Simulation summary

Task: estimate the GGA-PBE result for LaAgPb₅ intermetallic (P4/mmm, tetragonal) ((001)-plane biaxial strain: +0.75%) (remark: doubtful).
Answer: energy relative to the unstrained structure 0.218 meV per atom

Task: estimate the EAM (force field) result for WCo3PtNi3 (P-4m2) (+2% uniaxial strain along [110]) (remark: doubtful).
Answer: energy relative to the unstrained structure 0.781 meV per atom and uniaxial stress (tension positive) 1.044 GPa

Q: What does PET-OMat-S (machine-learned potential) give for gallium indium phosphide (GaIn₆P₇) (R3m, rhombohedral) ((0001)-plane biaxial strain: -1.6%)?
A: The energy relative to the unstrained structure is 5.384 meV per atom and the average in-plane stress (σ_xx + σ_yy)/2 (tensile > 0) is -2.177 GPa.

Task: estimate the SevenNet-l3i5 (machine-learned potential) result for tungsten phosphide (WP) (P-6m2, hexagonal) (under uniaxial strain of -1% in the [11-20] direction).
Answer: energy relative to the unstrained structure 0.673 meV per atom and uniaxial stress (tension positive) -1.482 GPa

Task: estimate the EAM (force field) result for PdAu4 (C2/m) (+3% biaxial strain in the (010) plane).
Answer: energy relative to the unstrained structure 16.41 meV per atom and average in-plane stress (σ_xx + σ_yy)/2 (tensile > 0) 5.215 GPa

Q: What does PET-OMat-S (machine-learned potential) give for a 2D sheet of InSbSeTe₂ (-1% equibiaxial in-plane strain)?
A: The energy relative to the unstrained structure is 1.551 meV per atom and the average in-plane stress (tensile positive) is -0.825 N/m.

Q: What does PET-OMat-S (machine-learned potential) give for Fe₂OSe (Cmmm, orthorhombic) ((001) biaxial strain, ε_∥ = +2%, ε_⊥ = 0)?
A: The energy relative to the unstrained structure is 11.24 meV per atom and the average in-plane stress (σ_xx + σ_yy)/2 (tensile > 0) is 5.104 GPa.

Q: What does PET-OMat-S+D3(BJ) (machine-learned potential) give for MoSSe (P3m1, trigonal) ((0001)-plane biaxial strain: +0.5%)?
A: The energy relative to the unstrained structure is 0.676 meV per atom and the average in-plane stress (σ_xx + σ_yy)/2 (tensile > 0) is 1.159 GPa.